Si0.5Ge0.5(100)(2×1) at 1 ML H coverage (one H on each dimer atom), reaction Si-H* + Hf(NMe2)4 → Si-Hf(NMe2)3* + HNMe2 (Hf(NMe2)4 = tetrakis(dimethylamido)hafnium), supercell area 1.22 nm², p_gas = 10 Pa by transition-state theory on optB88-vdW//r2SCAN+rVV10 (remark: r2SCAN+rVV10 missed its lab check on sticking probabilities; a lower path may exist; one random arrangement of the alloy; with estimated vibrations) → log10 of net reaction events per site per second at 150 °C, disregarding competing reactions 0.1, log10 of net reaction events per site per second at 250 °C, disregarding competing reactions -0.4, log10 of net reaction events per site per second at 350 °C, disregarding competing reactions -0.7, log10 of net reaction events per site per second at 450 °C, disregarding competing reactions -0.9
α-cristobalite SiO2(101) with 4.9 single silanols per nm², reaction O-H* + MoO2Cl2 → O-MoO2Cl* + HCl at a full inhibitor layer of (dimethylamino)trimethylsilane (bound by SiMe3(NMe2) + H* → SiC3H9* + C2H7N; 2.5 per nm²), less one molecule per cell,, 1.63 nm² cell, gas at 10 Pa by transition-state theory on rev-vdW-DF2//r2SCAN+rVV10 (remark: not checked against measurements; with estimated vibrations) → Arrhenius Ea of the reaction from the adsorbed state at 400 °C 0.79 eV, lg(k/s⁻¹) for the reaction starting from the adsorbed state, 400 °C 7.3, log10 of the backward rate constant (s⁻¹) at 400 °C 10.6, log10 of the reactive sticking coefficient at 400 °C -6.5